- initially bare Al(110), after adsorbing 6.7 F per nm², reaction F(g) → F(surface), 0.90 nm² cell: RPBE//r2SCAN+rVV10 (remark: r2SCAN+rVV10 missed its lab check; a rebuilt layer, which a real surface needn't reach) ΔEr averaged over coverage from 0 to this value -5.23 eV
- hydroxylated monoclinic HfO2(-111), with 2.3 terminal OH and 2.3 bridging OH per nm², after replacing 0.8 OH per nm² by F, reaction OH(surface) + HF(g) → F(surface) + H2O(g), 1.31 nm² cell: RPBE//r2SCAN+rVV10 (remark: not checked against measurements) ΔEr averaged over coverage from 0 to this value -0.65 eV
- initially unpassivated ruthenium (10-10) surface with oxygen adsorbed to an areal density of 26.2 atoms/nm², reaction H2O(g) → O(surface) + H2(g), in-plane supercell area: 0.92 nm2: r2SCAN+rVV10 (remark: this method missed its lab check; a rebuilt layer, which a real surface needn't reach; r2SCAN+rVV10's magnetism here may be an artefact) ΔEr averaged over coverage from 0 to this value 0.60 eV
- hydroxylated α-phase Al2O3(0001) with 15.3 bridging OH per nm², after replacing 5.1 OH per nm² with Br, reaction OH(surface) + HBr(g) → Br(surface) + H2O(g), in-plane supercell area: 1.37 nm2: r2SCAN+rVV10 (remark: not checked against measurements; a rebuilt layer, which a real surface needn't reach) ΔEr averaged over coverage from 0 to this value 0.47 eV, average reaction energy from 0.7 per nm² to this coverage 0.49 eV
- originally adsorbate-free (101) facet of anatase TiO2 after an uptake of 7.8 HCl per nm², reaction HCl(g) → HCl(surface, split or whole), in-plane supercell area: 1.16 nm2: RPBE//r2SCAN+rVV10 (remark: not checked against measurements) ΔEr averaged over coverage from 0 to this value -0.30 eV, average reaction energy from 5.2 per nm² to this coverage 0.08 eV
- rearranged OH-bearing amorphous InGaZnO4 slab with 6.9 F atoms per nm² in place of OH, reaction OH(surface) + HF(g) → F(surface) + H2O(g), in-plane supercell area: 1.16 nm2: rev-vdW-DF2//r2SCAN+rVV10 (remark: not checked against measurements; one patch of a glass that a learned potential made) ΔEr averaged over coverage from 0 to this value -0.11 eV, average reaction energy from 5.2 per nm² to this coverage 0.04 eV
- HCl-adsorbed bixbyite Y2O3(111) (3.1 HCl/nm², initially bare), reaction HCl(g) → HCl(surface, split or whole), in-plane supercell area: 1.94 nm2: rev-vdW-DF2//r2SCAN+rVV10 (remark: not checked against measurements; a rebuilt layer, which a real surface needn't reach) ΔEr averaged over coverage from 0 to this value -2.59 eV, average reaction energy from 1.5 per nm² to this coverage -2.10 eV
- initially bare TiN(100), after adsorbing 8.4 Cl per nm², reaction 1/2 Cl2(g) → Cl(surface), 0.71 nm² cell: RPBE//r2SCAN+rVV10 (remark: not checked against measurements) ΔEr averaged over coverage from 0 to this value -1.63 eV, average reaction energy from 5.6 per nm² to this coverage -0.91 eV
- rearranged OH-bearing amorphous SiO2 slab with 0.7 Cl atoms per nm² in place of OH, reaction OH(surface) + 1/2 Cl2(g) → Cl(surface) + 1/2 O2(g) + 1/2 H2(g), in-plane supercell area: 1.45 nm2: r2SCAN+rVV10 (remark: not checked against measurements; one patch of a glass that a learned potential made) ΔEr averaged over coverage from 0 to this value 1.72 eV
- Cl-substituted rutile SnO2(110) (initially bare, 3.1 O/nm² replaced, 2 Cl per O), reaction O(surface) + 2 HCl(g) → 2 Cl(surface) + H2O(g), in-plane supercell area: 1.29 nm2: r2SCAN+rVV10 (remark: not checked against measurements; sensitive to the slab's thickness) ΔEr averaged over coverage from 0 to this value -2.09 eV, average reaction energy from 2.3 per nm² to this coverage -1.50 eV
- La2O3 (0001) facet (hexagonal phase, hydroxylated with OH, rearranged) after an areal HF uptake of 3.3 nm⁻², reaction HF(g) → HF(surface, split or whole), in-plane supercell area: 1.20 nm2: rev-vdW-DF2//r2SCAN+rVV10 (remark: not checked against measurements; a rebuilt layer, which a real surface needn't reach) ΔEr averaged over coverage from 0 to this value -1.91 eV, average reaction energy from 1.7 per nm² to this coverage -2.01 eV
- reconstructed, initially clean β-Si3N4(0001) slab with 3 Cl substituted for each of 2.7 N atoms per nm², reaction N(surface) + 3 HCl(g) → 3 Cl(surface) + NH3(g), in-plane supercell area: 1.50 nm2: r2SCAN+rVV10 (remark: not checked against measurements; a rebuilt layer, which a real surface needn't reach; its edge-sharing tetrahedra may be unusually reactive) ΔEr averaged over coverage from 0 to this value -5.39 eV, average reaction energy from 2.0 per nm² to this coverage 1.25 eV
- initially unpassivated nickel (111) surface with hydrogen adsorbed to an areal density of 19.2 atoms/nm², reaction 1/2 H2(g) → H(surface), in-plane supercell area: 0.62 nm2: RPBE//r2SCAN+rVV10 (remark: r2SCAN+rVV10 missed its lab check; its electronic state is in doubt) ΔEr averaged over coverage from 0 to this value -0.32 eV, average reaction energy from 14.4 per nm² to this coverage -0.30 eV
- hydrogen-terminated (100) surface of Si0.5Ge0.5 in the 2×1 reconstruction, each dimer atom singly capped, following adsorption of 19.6 oxygen atoms per square nanometer, reaction O(g) → O(surface), in-plane supercell area: 1.23 nm2: r2SCAN+rVV10 (remark: this method missed its lab check on metals; a rebuilt layer, which a real surface needn't reach; one random arrangement of the alloy) ΔEr averaged over coverage from 0 to this value -6.61 eV
- clean (2×2) adatom-reconstructed Si(111) surface, with rest atoms, after uptake of 2.6 H atoms/nm², reaction H(g) → H(surface), in-plane supercell area: 1.53 nm2: r2SCAN+rVV10 (remark: this method missed its lab check on metals; a rebuilt layer, which a real surface needn't reach) ΔEr averaged over coverage from 0 to this value -3.38 eV
- initially unpassivated tungsten (110) surface with fluorine adsorbed to an areal density of 4.7 atoms/nm², reaction HF(g) → F(surface) + 1/2 H2(g), in-plane supercell area: 0.85 nm2: RPBE//r2SCAN+rVV10 (remark: r2SCAN+rVV10 missed its lab check) ΔEr averaged over coverage from 0 to this value -0.80 eV